DFT results

bare rutile SnO2(110), ordered monolayer of the thiol C11H24OS (R-SH → RS* + H*, R = 11-hydroxyundecyl, H* on a surface anion), 4.66 molecules per nm², 2 per cell by rev-vdW-DF2 (remark: not checked against measurements; sensitive to the slab's thickness) => ΔE_rxn per molecule (vs uncoated surface + gas, negative if favourable) -2.18 eV, reaction energy per unit area relative to the uncoated surface and gas-phase molecules (negative = favorable) -10.2 eV/nm²
bare NiAl(110), ordered monolayer of the thiol C6HF5S (R-SH → RS* + ½ H2, R = pentafluorophenyl), 4.33 molecules per nm², 2 per cell by r²SCAN+rVV10 on rev-vdW-DF2 geometries (remark: not checked against measurements) => ΔE_rxn per molecule (vs uncoated surface + gas, negative if favourable) -1.52 eV, surface work function prior to functionalisation 4.86 eV
pristine (111) facet of Au, ordered monolayer of the carboxylic acid C11H5F17O2 (R-COOH → RCOO* + ½ H2, R = 1H,1H,2H,2H-perfluorodecyl), 2.29 molecules per nm², 1 per cell by optB88-vdW on rev-vdW-DF2 geometries (remark: not checked against measurements; without the herringbone reconstruction) => ΔE_rxn per molecule (vs uncoated surface + gas, negative if favourable) -0.84 eV
bare Al(111), ordered monolayer of the sulfonic acid C4H10O3S (R-SO3H → RSO3* + ½ H2, R = butyl), 3.63 molecules per nm², 1 per cell by rev-vdW-DF2 (remark: not checked against measurements; a thicker slab binds a little more weakly) => ΔE_rxn per molecule (vs uncoated surface + gas, negative if favourable) -2.41 eV, reaction energy per unit area relative to the uncoated surface and gas-phase molecules (negative = favorable) -8.8 eV/nm²
pristine (110) facet of W, ordered monolayer of the carboxylic acid C7H5F9O2 (R-COOH → RCOO* + ½ H2, R = 1H,1H,2H,2H-perfluorohexyl), 2.36 molecules per nm², 1 per cell by optB88-vdW on rev-vdW-DF2 geometries (remark: not checked against measurements; a carboxylate has bent over, and binds through its carbon too) => ΔE_rxn per molecule (vs uncoated surface + gas, negative if favourable) -2.97 eV
clean rutile TiO2(110) slab, ordered monolayer of the carboxylic acid C19H38O2 (R-COOH → RCOO* + H*, R = octadecyl, H* on a surface anion), 2.61 molecules per nm², 1 per cell by BEEF-vdW on rev-vdW-DF2 geometries (remark: not checked against measurements; sensitive to the slab's thickness) => ΔE_rxn per molecule (vs uncoated surface + gas, negative if favourable) -2.45 eV
bare CoSi2(111), ending in a Si-Co-Si trilayer, ordered monolayer of the thiol C10H5F17S (R-SH → RS* + ½ H2, R = 1H,1H,2H,2H-perfluorodecyl), 2.73 molecules per nm², 1 per cell by rev-vdW-DF2 (remark: not checked against measurements) => ΔE_rxn per molecule (vs uncoated surface + gas, negative if favourable) -2.09 eV, reaction energy per unit area relative to the uncoated surface and gas-phase molecules (negative = favorable) -5.7 eV/nm², surface work function prior to functionalisation 5.31 eV
unfunctionalized RuAl(110), ordered monolayer of the phosphonic acid C11H23O3P (R-PO(OH)2 → RPO3H* + ½ H2, R = undec-10-enyl), 3.99 molecules per nm², 1 per cell by optB88-vdW on rev-vdW-DF2 geometries (remark: not checked against measurements; r2SCAN+rVV10's magnetism here may be an artefact) => ΔE_rxn per molecule (vs uncoated surface + gas, negative if favourable) -3.22 eV